When polar orthorhombic (Pca21) ZrO2 ((101) film at +2% biaxial strain, uniform polarization reversal through the tetragonal structure) is calculated with r2SCAN+rVV10, the volume per cation at the transition state is 34.48 Å³ and the calculated E$_{gap}$ (at the transition state) is 4.5 eV.